{"formula": "m-HfO2", "case": "C-La pair (C_O–La_Hf), on the O site with 4 Hf neighbours at a mean 2.20 Å, net spin 1 μB at charge -2 and 0 μB at charge -3, in a metastable form at charge -3", "xc": "HSE06 + one-dimensional multiphonon theory", "remark": "the pair isn't bound at some charges; such values missed their lab check badly, and real capture can be far faster", "σn(T = 300 K) for direct multiphonon capture of an electron at a defect of charge -2 [cm²]": 5.7e-21, "σn(T = 150 K) for direct multiphonon capture of an electron at a defect of charge -2 [cm²]": 1.3e-22, "σn(T = 450 K) for direct multiphonon capture of an electron at a defect of charge -2 [cm²]": 5e-20, "nonradiative electron capture coefficient at 300 K, direct multiphonon emission, for a center initially in charge state -2 [cm³/s]": 5.3e-14, "local Arrhenius activation energy of the electron-capture cross-section σn at about 300 K, trap charge -2 before capture [eV]": 0.14}
{"formula": "w-AlN", "case": "substitutional Sr impurity at the Al site, net spin 1 μB at charge 0 and 0 μB at charge -1", "xc": "HSE06 + one-dimensional multiphonon theory", "remark": "the carrier changes its orbital on the way; from an extrapolated curve; depends on where the coupling is taken; such values missed their lab check badly, and real capture can be far faster", "hole capture cross section by direct multiphonon emission at 300 K for the defect in charge state -1 [cm²]": 2.1e-14, "hole capture cross section by direct multiphonon emission at 150 K for the defect in charge state -1 [cm²]": 2.8e-14, "hole capture cross section by direct multiphonon emission at 450 K for the defect in charge state -1 [cm²]": 2e-14, "nonradiative hole capture coefficient at 300 K, direct multiphonon emission, for a centre initially in charge state -1 [cm³/s]": 1.9e-07, "activation energy of the hole capture cross section near 300 K for charge state -1 [eV]": 0.00}
{"formula": "alpha-Al2O3", "sg": "R-3c", "case": "substitutional C impurity at the Al site, net spin 0 μB at charge -1 and 1 μB at charge -2, in a metastable form at charge -1", "xc": "r2SCAN + one-dimensional multiphonon theory with HSE06 coupling", "remark": "it has rearranged away from the named sites; one charge is never the lowest (negative U); one vibration describes it poorly; such values missed their lab check badly, and real capture can be far faster", "σn(T = 300 K) for direct multiphonon capture of an electron at a defect of charge -1 [cm²]": 1.1e-17}
{"formula": "4H-SiC", "sg": "P63mc", "case": "C-C pair (C_i–C_i), net spin 0 μB at charge +2 and 1 μB at charge +1", "xc": "HSE06 + one-dimensional multiphonon theory", "remark": "from an extrapolated curve; other routes probably dominate; such values missed their lab check badly, and real capture can be far faster", "σn(T = 300 K) for direct multiphonon capture of an electron at a defect of charge +2 [cm²]": 1.5e-22, "σn(T = 150 K) for direct multiphonon capture of an electron at a defect of charge +2 [cm²]": 1.1e-22, "σn(T = 450 K) for direct multiphonon capture of an electron at a defect of charge +2 [cm²]": 6.4e-22, "nonradiative electron capture coefficient at 300 K, direct multiphonon emission, for a center initially in charge state +2 [cm³/s]": 3e-15, "local Arrhenius activation energy of the electron-capture cross-section σn at about 300 K, trap charge +2 before capture [eV]": 0.06}
{"formula": "beta-Si3N4", "sg": "P63/m", "case": "P-vacancy pair (P_Si–V_N), on the N site with 3 Si neighbours at a mean 1.74 Å, net spin 0 μB at charge 0 and 1 μB at charge -1", "xc": "HSE06 + one-dimensional multiphonon theory", "remark": "one charge is never the lowest (negative U); from an extrapolated curve; depends on where the coupling is taken; such values missed their lab check badly, and real capture can be far faster", "σn(T = 300 K) for direct multiphonon capture of an electron at a defect of charge 0 [cm²]": 1.8e-16, "σn(T = 150 K) for direct multiphonon capture of an electron at a defect of charge 0 [cm²]": 2.1e-16, "σn(T = 450 K) for direct multiphonon capture of an electron at a defect of charge 0 [cm²]": 1.8e-16, "nonradiative electron capture coefficient at 300 K, direct multiphonon emission, for a center initially in charge state 0 [cm³/s]": 2.5e-09, "local Arrhenius activation energy of the electron-capture cross-section σn at about 300 K, trap charge 0 before capture [eV]": 0.00}
{"formula": "diamond (C)", "case": "C self-interstitial, net spin 1 μB at charge -1 and 0 μB at charge -2, in a metastable form at charge -1", "xc": "r2SCAN + one-dimensional multiphonon theory with HSE06 coupling", "remark": "one charge would lose its carrier to a band; other routes probably dominate; such values missed their lab check badly, and real capture can be far faster", "σn(T = 300 K) for direct multiphonon capture of an electron at a defect of charge -1 [cm²]": 1.4e-20}
{"formula": "rutile SnO2", "sg": "P42/mnm", "case": "substitutional Zn impurity at the Sn site, net spin 1 μB at charge -1 and 0 μB at charge -2", "xc": "DD-r2SCAN + one-dimensional multiphonon theory with HSE06 coupling", "remark": "the carrier changes its orbital on the way; other routes probably dominate; depends on where the coupling is taken; such values missed their lab check badly, and real capture can be far faster", "σn(T = 300 K) for direct multiphonon capture of an electron at a defect of charge -1 [cm²]": 4.8e-22}
{"formula": "tetragonal SrTiO3", "sg": "I4/mcm", "case": "substitutional Ru impurity at the Ti site, net spin 2 μB at charge 0 and 1 μB at charge -1", "xc": "r2SCAN + one-dimensional multiphonon theory with HSE06 coupling", "remark": "depends on the cell's size; may include a distortion of the host itself; from an extrapolated curve; other routes probably dominate; such values missed their lab check badly, and real capture can be far faster", "hole capture cross section by direct multiphonon emission at 300 K for the defect in charge state -1 [cm²]": 4.2e-19}
{"formula": "InGaZnO4", "sg": "P2/m", "case": "Zn on Ga's site next to a vacancy of Ga, with its cations ordered, net spin 1 μB at charge -1 and 0 μB at charge -2", "xc": "r2SCAN + one-dimensional multiphonon theory with HSE06 coupling", "remark": "one charge is never the lowest (negative U); the spin is unsure; the pair isn't bound at some charges; one vibration describes it poorly; from an extrapolated curve; other routes probably dominate; near or past the s-wave limit, so it only shows fast capture; such values missed their lab check badly, and real capture can be far faster", "hole capture cross section by direct multiphonon emission at 300 K for the defect in charge state -2 [cm²]": 1.5e-13}
{"formula": "zinc-blende GaP", "sg": "F-43m", "case": "Cl on P's site, net spin 1 μB at charge +1 and 0 μB at charge 0", "xc": "DD-r2SCAN + one-dimensional multiphonon theory with HSE06 coupling", "remark": "one charge is never the lowest (negative U); one vibration describes it poorly; from an extrapolated curve; such values missed their lab check badly, and real capture can be far faster", "hole capture cross section by direct multiphonon emission at 300 K for the defect in charge state 0 [cm²]": 8.4e-15}
{"formula": "bixbyite In2O3", "sg": "Ia-3", "case": "Se on O's site, net spin 0 μB at charge +6 and 1 μB at charge +5", "xc": "r2SCAN + one-dimensional multiphonon theory with HSE06 coupling", "remark": "it has rearranged away from the named sites; one charge is never the lowest (negative U); an unsure charge correction; one vibration describes it poorly; from an extrapolated curve; near or past the s-wave limit, so it only shows fast capture; such values missed their lab check badly, and real capture can be far faster", "σn(T = 300 K) for direct multiphonon capture of an electron at a defect of charge +6 [cm²]": 6.3e-13}
{"formula": "cubic Sc2O3", "sg": "Ia-3", "case": "Al on Sc's site, on the Sc site with 6 O neighbours at a mean 2.12 Å, net spin 0 μB at charge 0 and 1 μB at charge -1", "xc": "DD-r2SCAN + one-dimensional multiphonon theory with HSE06 coupling", "remark": "from an extrapolated curve; such values missed their lab check badly, and real capture can be far faster", "σn(T = 300 K) for direct multiphonon capture of an electron at a defect of charge 0 [cm²]": 2e-17}
{"formula": "Si2N2O", "sg": "Cmc21", "case": "substitutional Ni impurity at the Si site, net spin 4 μB at charge 0 and 3 μB at charge -1", "xc": "DD-r2SCAN + one-dimensional multiphonon theory with HSE06 coupling", "remark": "the spin is unsure; from an extrapolated curve; such values missed their lab check badly, and real capture can be far faster", "hole capture cross section by direct multiphonon emission at 300 K for the defect in charge state -1 [cm²]": 9.8e-16}
{"formula": "HfZrO4", "sg": "Pc", "case": "S on O's site, on the O site with 2 Hf + 2 Zr neighbours at a mean 2.19 Å, net spin 0 μB at charge +6 and 1 μB at charge +5", "xc": "DD-r2SCAN + one-dimensional multiphonon theory with HSE06 coupling", "remark": "it has rearranged away from the named sites; one charge is never the lowest (negative U); an unsure charge correction; the carrier moves to other atoms on the way, and a lower barrier may exist; a lower structure may be missing; other routes probably dominate; such values missed their lab check badly, and real capture can be far faster", "σn(T = 300 K) for direct multiphonon capture of an electron at a defect of charge +6 [cm²]": 3.4e-19}
{"formula": "anatase TiO2", "case": "substitutional Cr impurity at the Ti site, net spin 2 μB at charge +2 and 1 μB at charge +1", "xc": "r2SCAN + one-dimensional multiphonon theory with HSE06 coupling", "remark": "the same atoms are lower as another defect; the spin is unsure; the host also self-traps holes; from an extrapolated curve; such values missed their lab check badly, and real capture can be far faster", "hole capture cross section by direct multiphonon emission at 300 K for the defect in charge state +1 [cm²]": 1.5e-18}
{"formula": "wurtzite GaN", "sg": "P63mc", "case": "P on N's site next to interstitial F, net spin 0 μB at charge +3 and 1 μB at charge +2, in a metastable form at charge +3", "xc": "HSE06 + one-dimensional multiphonon theory", "remark": "it has rearranged away from the named sites; one charge is never the lowest (negative U); the repulsion is overstated; such values missed their lab check badly, and real capture can be far faster", "hole capture cross section by direct multiphonon emission at 300 K for the defect in charge state +2 [cm²]": 2.5e-20, "hole capture cross section by direct multiphonon emission at 150 K for the defect in charge state +2 [cm²]": 5.2e-22, "hole capture cross section by direct multiphonon emission at 450 K for the defect in charge state +2 [cm²]": 1.5e-19, "nonradiative hole capture coefficient at 300 K, direct multiphonon emission, for a centre initially in charge state +2 [cm³/s]": 2.6e-13, "activation energy of the hole capture cross section near 300 K for charge state +2 [eV]": 0.13}
{"formula": "beta-Ga2O3", "sg": "C2/m", "case": "Be-vacancy pair (Be_Ga–V_O), on the Ga site with 6 O neighbours at a mean 2.00 Å and the O site with 3 Ga neighbours at a mean 1.87 Å, net spin 1 μB at charge 0 and 0 μB at charge -1, in a metastable form at charge 0", "xc": "DD-r2SCAN + one-dimensional multiphonon theory with HSE06 coupling", "remark": "one charge is never the lowest (negative U); the host also self-traps holes; other routes probably dominate; such values missed their lab check badly, and real capture can be far faster", "hole capture cross section by direct multiphonon emission at 300 K for the defect in charge state -1 [cm²]": 3.8e-21}
{"formula": "zinc-blende ZnS", "sg": "F-43m", "case": "S-on-Zn antisite, net spin 0 μB at charge 0 and 1 μB at charge -1", "xc": "HISS + one-dimensional multiphonon theory with HSE06 coupling", "remark": "a lower electronic state was found; the carrier changes its orbital on the way; from an extrapolated curve; such values missed their lab check badly, and real capture can be far faster", "σn(T = 300 K) for direct multiphonon capture of an electron at a defect of charge 0 [cm²]": 1.8e-15}
{"formula": "diamond cubic Si", "case": "Pt-Te pair (Pt_Si–Te_Si), net spin 1 μB at charge +1 and 0 μB at charge 0", "xc": "HSE06 + one-dimensional multiphonon theory", "remark": "the spin is unsure; from an extrapolated curve; other routes probably dominate; such values missed their lab check badly, and real capture can be far faster", "hole capture cross section by direct multiphonon emission at 300 K for the defect in charge state 0 [cm²]": 1.9e-18, "hole capture cross section by direct multiphonon emission at 150 K for the defect in charge state 0 [cm²]": 4e-21, "hole capture cross section by direct multiphonon emission at 450 K for the defect in charge state 0 [cm²]": 3.1e-17, "nonradiative hole capture coefficient at 300 K, direct multiphonon emission, for a centre initially in charge state 0 [cm³/s]": 3e-11, "activation energy of the hole capture cross section near 300 K for charge state 0 [eV]": 0.20}
{"formula": "zinc-blende AlAs", "sg": "F-43m", "case": "Al on As's site, net spin 3 μB at charge +1 and 2 μB at charge 0", "xc": "r2SCAN + one-dimensional multiphonon theory with HSE06 coupling", "remark": "from an extrapolated curve; such values missed their lab check badly, and real capture can be far faster", "hole capture cross section by direct multiphonon emission at 300 K for the defect in charge state 0 [cm²]": 9.7e-16}
{"formula": "cubic Y2O3", "case": "substitutional Co impurity at the Y site, on the Y site with 6 O neighbours at a mean 2.28 Å, net spin 4 μB at charge 0 and 3 μB at charge -1", "xc": "DD-r2SCAN + one-dimensional multiphonon theory with HSE06 coupling", "remark": "a real capture probably passes through an excited state; the host also self-traps holes; such values missed their lab check badly, and real capture can be far faster", "hole capture cross section by direct multiphonon emission at 300 K for the defect in charge state -1 [cm²]": 1.9e-17}
{"formula": "zinc-blende GaSb", "sg": "F-43m", "case": "Sb-on-Ga antisite, net spin 0 μB at charge +2 and 1 μB at charge +1", "xc": "DD-r2SCAN + one-dimensional multiphonon theory with HSE06 coupling", "remark": "other routes probably dominate; depends on where the coupling is taken; such values missed their lab check badly, and real capture can be far faster", "hole capture cross section by direct multiphonon emission at 300 K for the defect in charge state +1 [cm²]": 9.9e-19}
{"formula": "diamond-cubic Ge", "sg": "Fd-3m", "case": "Al on Ge's site next to In on Ge's site, net spin 1 μB at charge -1 and 0 μB at charge -2", "xc": "r2SCAN + one-dimensional multiphonon theory with HSE06 coupling", "remark": "the pair isn't bound at some charges; from an extrapolated curve; other routes probably dominate; such values missed their lab check badly, and real capture can be far faster", "hole capture cross section by direct multiphonon emission at 300 K for the defect in charge state -2 [cm²]": 1.1e-17}
{"formula": "wurtzite BeO", "sg": "P63mc", "case": "substitutional B impurity at the Be site, net spin 0 μB at charge -3 and 1 μB at charge -4, in a metastable form at charge -3", "xc": "HISS + one-dimensional multiphonon theory with HSE06 coupling", "remark": "the same atoms are lower as another defect; an unsure charge correction; the repulsion is overstated; such values missed their lab check badly, and real capture can be far faster", "σn(T = 300 K) for direct multiphonon capture of an electron at a defect of charge -3 [cm²]": 1.8e-23}